DFT results

L21 YAu2In | PW91 | density of states within about 0.2 eV of the Fermi energy: 0.426 states/eV per atom | average band velocity magnitude at EF: 8.321 10⁵ m/s
IrAu [No. 221] | rSCAN | density of states within about 0.2 eV of the Fermi energy: 0.921 states/eV per atom | electron spin polarization in an energy window around EF: -8.50 % | maximum local spin moment: 0.836 μ_B
LiCuPbN2 [No. 115], at p = 12 GPa | DFT-LDA (remark: doubtful) | density of states within about 0.2 eV of the Fermi energy: 0.084 states/eV per atom
CdCu4O5 [Cm] | DFT (PBE) | density of states within about 0.2 eV of the Fermi energy: 0.960 states/eV per atom | maximum local spin moment: 0.002 μ_B
NiSi [No. 225] | DFT-LDA | density of states within about 0.2 eV of the Fermi energy: 0.566 states/eV per atom | average band velocity magnitude at EF: 8.171 10⁵ m/s
Ca2ZrRuO6 [No. 123] | r2SCAN+rVV10 | density of states within about 0.2 eV of the Fermi energy: 0.203 states/eV per atom | electron spin polarization in an energy window around EF: -89.73 % | maximum local spin moment: 1.515 μ_B
RuRh [No. 65], at the lattice parameters of RuAg | DFT (PBEsol) | density of states within about 0.2 eV of the Fermi energy: 1.902 states/eV per atom | average band velocity magnitude at EF: 3.685 10⁵ m/s | electron spin polarization in an energy window around EF: -7.84 % | maximum local spin moment: 0.327 μ_B
Hf2NbN3 [No. 164] | DFT (PBE) | density of states within about 0.2 eV of the Fermi energy: 0.324 states/eV per atom | polarization-averaged intraband plasma energy: 7.985 eV | ħω_p,ab: 8.438 eV | ωp ∥ c: 6.992 eV | orientationally averaged ρλ figure of merit: 7.163 10⁻¹⁶ Ω m² | ab-plane ρ × λ: 6.307 10⁻¹⁶ Ω m²